ligand redistribution SiHI₂CH₃(g) + Al(CH₃)₃(g) → SiI₂(CH₃)₂(g) + AlH(CH₃)₂(g) by ωB97X-D3(BJ) -> singlet TS entropy relative to isolated reactants (T = 298 K, p = 1 bar) -197.5 J/(mol K), ZPE correction to the singlet barrier height measured from the isolated reactants 10.0 kJ mol⁻¹
the gas-phase oxidative addition PtCl2(CO)2 + HF → PtHCl2F(CO)2 by ωB97X-D3(BJ) -> singlet TS entropy relative to isolated reactants (T = 298 K, p = 1 bar) -126.4 J/(mol K), ZPE correction to the singlet barrier height measured from the isolated reactants -3.5 kJ mol⁻¹
gas-phase reaction Al(Me-amd)(CH3)2 → AlH(CH3)2 + CH3NC(CH3)NCH2, Me-amd: N,N'-dimethylacetamidinate by ωB97M-V (remark: this method missed its lab check on main-group barriers; the saddle lies below the separated products; a bond opens before this saddle, over an unknown barrier) -> ΔS‡(298 K, 1 bar), single step -14 J/(mol K)
gas-phase ligand exchange Ti(N(CH3)2)3Cp + AlCl3 → Ti(N(CH3)2)2CpCl + Al(N(CH3)2)Cl2 by ωB97X-D3(BJ) -> singlet TS entropy relative to isolated reactants (T = 298 K, p = 1 bar) -224.8 J/(mol K), ZPE correction to the singlet barrier height measured from the isolated reactants 11.5 kJ mol⁻¹